Calculated properties

| crystal | space group | case | functional | holes' conductivity mass on HSE06's bands [mₑ] |
|---|---|---|---|---|
| zinc beryllium sulfide ZnBe₂S₃ | Pmn2₁, orthorhombic | carriers: holes | a thermal average over PBEsol's bands (fitted to HSE06's) | 0.645 |
| cesium silver gold sulfide CsAgAu₂S₂ | C2/m, monoclinic | - | a thermal average over PBEsol's bands (fitted to HSE06's) | 0.508 |
| sphalerite (ZnS) | - | - | a thermal average over PBEsol's bands (fitted to HSE06's, with spin-orbit coupling) | 0.884 |
| cubic perovskite KMgH₃ | - | - | a thermal average over PBEsol's bands (fitted to HSE06's) | 0.698 |
| Ra₂AgBi intermetallic | Fm-3m, cubic | carriers: holes | a thermal average over PBEsol's bands (fitted to HSE06's, with spin-orbit coupling) | 0.273 |